compound; space group; system; lab value; method; computed bandgap [eV]
HgGe2O5; P-1; -; -; DD-RSH-CAM with spin-orbit coupling; 3.80
TlBF4 (thallium tetrafluoroborate); No. 62; -; -; G0W0 with spin-orbit coupling; 9.04
Mg2SnGeN4; No. 31; -; -; evGW0; 3.28
zinc-blende ZnSe; F-43m; -; band gap 2.67 eV (300 K, direct); r2SCAN+rVV10; 1.88
BaCuSe2; P21/c; -; -; HSEsol; 1.17
MgSeO3; C2/c; -; -; HSE06; 5.68
rock-salt tin telluride; No. 225; -; band gap 0.18 eV (NaCl type, 300 K); HSE06; 0.17
Mg2SnSiP4; No. 82; start: r²SCAN; -; GW (G0W0 from r2SCAN); 2.55
AgMg2GaTe4; No. 121; -; -; HSE06; 2.15
HfMoNi6; P-6m2; -; -; r2SCAN; 0.00
SbO(PO4); C2/c; -; -; an optimally tuned hybrid with spin-orbit coupling; 6.15
Ba8Sr2Au3IrO16; Pmm2; -; -; HSE06; 2.00